Simulation summary

| Compound | Symmetry | Theory | Electron density of states mass [m_e] | Effective density of conduction states at 300 K [per cm³] | Distance to the next conduction band of its spin [eV] | Hole mass [m_e] | Hole density of states mass [m_e] | Effective density of valence states at 300 K [per cm³] |
|---|---|---|---|---|---|---|---|---|
| tetragonal F6Fe2Mn | #136 | r2SCAN+U | 0.53 | 9.6e+18 | 0.62 | 18 | 14 | 1.3e+21 |